First-principles data

- Ni at the Σ7 (321)/[-111] symmetric tilt GB in bcc W, Γ = 1/0.94 atoms/nm²: RPBE (remark: the same calculation in r2SCAN missed its lab check) segregation energy from a substitutional site in bulk W (negative if bound) (most stable site) -1.23 eV